HSE06@PBE gives a two-dimensional crystal of MoW2S6 a calculated widest gap near the Fermi level of 2.479 eV and a calculated gap between filled and empty levels of 2.479 eV. PBE predicts that a neutral O interstitial defect (O(i)) in monoclinic ordered Sc0.8In0.2N in #12 (30-site supercell) has a calculated widest gap near the Fermi level of 1.074 eV and a calculated gap between filled and empty levels of 1.074 eV. PET-OMat-S (machine-learned potential) gives rhombohedral ordered AlP0.5As0.5 (11-20) in #160 (17.9 Å thick layer) a surface energy of 0.77 J/m². r²SCAN predicts that a Sb dopant on a Pb site (SbPb) (next to 13 Li and 1 Pb) in orthorhombic Pb2Li7 in #65 (1 in every 8 substituted) has a density of states within about 0.4 eV of the Fermi level of 0.210 states/eV per atom. r²SCAN gives orthorhombic ordered Ga0.8Al0.2Sb in #44 a lattice constant a of 4.350 Å, a lattice constant b of 21.73 Å, a lattice constant c of 6.136 Å, a density of 5.238 g/cm³, a mean distance to the nearest neighbour of 2.658 Å and a shortest distance between two atoms of 2.656 Å. optB88-vdW predicts that a Si dopant on a B site (SiB) in cristobalite-type BPO4 in #82 (1 in every 5 substituted) (remark: doubtful: it includes the strain energy of another functional's geometry) has a substitution energy of 4.27 eV. PBEsol predicts that monoclinic HfO2 (010) (7.8 Å thick layer) has a surface energy of 2.74 J/m². PBE gives a thin (100)-oriented layer of PdHf2 (~8 Å thick, outermost Pd replaced by Ag) a density of states within about 0.2 eV of the Fermi level of 0.980 states/eV per atom. PBE gives α-Hf (10-10) (8.2 Å thick layer) a density of states within about 0.2 eV of the Fermi level of 1.280 states/eV per atom. r²SCAN predicts that a neutral C self-interstitial (C(i)) in InHf2C MAX phase in #194 (32-site supercell) has a density of states within about 0.4 eV of the Fermi level of 0.346 states/eV per atom. PBE gives trigonal AlNbTiC (11-20) in #164 (7.7 Å thick layer) (remark: doubtful: it includes the strain energy of another functional's geometry) a surface energy of 2.57 J/m². PBE+D3(BJ) predicts that a sheet of InSbTe3 in R3m (1 layer) (remark: doubtful) has an electron affinity of 4.50 eV. r²SCAN predicts that hexagonal MoPI in #186 has a density of states within about 0.2 eV of the Fermi level of 0.247 states/eV per atom. PBE+SOC gives a (001) film of HfNi (about 10 Å thick, with Ti for the outermost Hf) a density of states within about 0.2 eV of the Fermi level of 0.949 states/eV per atom. PBE predicts that rhombohedral ordered AlP0.6As0.4 (11-20) in #160 (5.9 Å thick layer) has an ionization potential of 5.38 eV. r2SCAN+rVV10 predicts that epsilon-SnAg3 (100) (4.8 Å thick layer) (remark: doubtful) has a work function of 4.49 eV. MACE-MPA-0 (machine-learned potential) gives orthorhombic ordered Sn0.75Si0.25 in #42 a formation energy of 0.18 eV per atom. PBE predicts that tetragonal Al2NiRu in #99 has a density of states within about 0.4 eV of the Fermi level of 0.463 states/eV per atom. PBE gives a neutral N vacancy defect (VN) in rock-salt ZrN (32-site supercell) a mean outward shift of the defect site's first shell of neighbours of 0.046 Å and a largest shift of a host atom of 0.046 Å. WC predicts that a Pd dopant on a Pt site (PdPt) (next to 4 Ge, 4 Pt and 2 Si) in monoclinic NiPt3SiGe3 in #6 (doped with 16.7% palladium) has a density of states within about 0.4 eV of the Fermi level of 0.292 states/eV per atom. PBE gives the (100) surface of MoCoNiSi6 in I4mm (7.3 Å film) a work function of 4.71 eV. r2SCANh predicts that a Cl dopant on an O site (ClO) (site 3 of 6) in monoclinic ordered W0.5Mo0.5O3 in #7 (doped with 8.33% chlorine) (remark: doubtful: the moment doesn't fit the electron count, so bands are partly filled on this k-mesh) has a calculated widest gap near the Fermi level of 0.271 eV, a calculated gap between filled and empty levels of 0.000 eV, a net spin moment of the cell of 0.556 μB and a largest spin moment on one atom of 0.394 μB. PBEsol0 predicts that zinc-blende AlN has a calculated band gap of 5.19 eV. When it is measured, the band gap is 5.34 eV (zincblende). PBE predicts that tetragonal W2B in #140 has a density of states within about 0.4 eV of the Fermi level of 0.545 states/eV per atom.